Q: What does r2SCAN fit to orders, Monte Carlo give for Lu2FeN3 [Immm, orthorhombic] (transition: Néel)?
A: The Néel temperature TN from a fit to the energies of magnetic orderings is 300 K.